DFT results

Crystal  Space group  Case  Method  Result
O48PRh16W7  Fmmm  non-spin-polarized  r²SCAN  E_form -1.5 eV atom⁻¹
Al4O8Si  C2/m  -  r²SCAN  net magnetic moment μ 0.0 μ_B/atom